Calculated properties

At the r2SCAN+rVV10 on r2SCAN geometries level, cleavage through a sheet of Sn on Rh sites in the (111) plane of Rh [Fm-3m] (4.0 Sn per nm² or 1 per 4 primitive cells of the plane, neutral cell, cut between atomic planes 2.19 Å apart) (remark: the same calculation in r2SCAN missed its lab check) shows a relaxed ΔW_sep per Sn atom (bulk-to-surface E_seg, negative if embrittling) of -1.29 eV and a relative change in relaxed work of separation with respect to the pure crystal of -15.5 %. According to PBEsol on rescaled r2SCAN geometries, (111) cleavage through a layer of substitutional Sn on Cu sites in cubic Cu [Fm-3m] (6.03 Sn per nm² or 1 per 3 primitive cells of the plane, neutral cell, cut between atomic planes 2.06 Å apart) (remark: the same calculation in r2SCAN missed its lab check) has a relaxed ΔW_sep per Sn atom (bulk-to-surface E_seg, negative if embrittling) of -1.42 eV and a relative change in relaxed work of separation with respect to the pure crystal of -42.0 %. According to r2SCAN+rVV10 on r2SCAN geometries, (0001) cleavage through a layer of substitutional Sn on Ru sites in hexagonal Ru [P63/mmc] (3.95 Sn per nm² or 1 per 4 primitive cells of the plane, neutral cell, cut between atomic planes 2.13 Å apart) (remark: the same calculation in r2SCAN missed its lab check; r2SCAN probably overstates the clean faces' magnetism) has a relaxed ΔW_sep per Sn atom (bulk-to-surface E_seg, negative if embrittling) of -2.31 eV and a relative change in relaxed work of separation with respect to the pure crystal of -22.4 %.